Calculated properties

AM05 predicts that the (11-20) facet of Hf₄ZnAlN₂ (P-6m2) (8.0 Å thick film) has an average DOS within approximately ±0.2 eV of the Fermi level of 0.578 states/eV per atom.

GGA-PBEsol predicts that the (11-20) facet of FrRhF₆ (R-3) (4.0 Å thick film) has an average DOS within approximately ±0.2 eV of the Fermi level of 0.935 states/eV per atom, an electron spin polarization in an energy window around E_F of -100 % and a largest on-site spin moment of 1.035 μB.

GGA-PBEsol predicts that the (110) surface of Ti3Fe4Ga (P4/mmm) (6.2 Å film) has an average DOS within approximately ±0.2 eV of the Fermi level of 1.067 states/eV per atom, an electron spin polarization in an energy window around E_F of -58.60 % and a largest on-site spin moment of 1.507 μB.

GGA-PBEsol predicts that the (110) facet of NbMoPd₄ (Pmmm) (9.0 Å thick film) has an average DOS within approximately ±0.2 eV of the Fermi level of 0.888 states/eV per atom.

HSE06 predicts that the (010) facet of IrPdSi₂ (P2₁/m) (7.0 Å thick film) has an average DOS within approximately ±0.2 eV of the Fermi level of 0.343 states/eV per atom.

r2SCAN+D3(BJ)-ATM gives the (100) facet of Sr₂Pt₄Si₃ (I-4m2) (8.3 Å thick film) an average DOS within approximately ±0.2 eV of the Fermi level of 0.516 states/eV per atom.

MGGAC predicts that a (001)-cut slab of Zr₃Sn (slab thickness of about 10 Å) has an average DOS within approximately ±0.2 eV of the Fermi level of 1.058 states/eV per atom.

r²SCAN predicts that the (11-20) facet of In₅P₄As (R-3m) (5.8 Å thick film) has an average DOS within approximately ±0.2 eV of the Fermi level of 0.607 states/eV per atom.